DFT results

With HSE06 on r²SCAN geometries, we obtain for Ag hopping between interstitial positions in orthorhombic MoN (molybdenum mononitride) [#62] (setting with b shortest and a longest) (remark: not checked against measurements; the perfect host can distort, which makes this less sure; a hybrid on so coarse a k-mesh is unreliable in a metal) a migration barrier Em (∥ [010]) of 2.54 eV.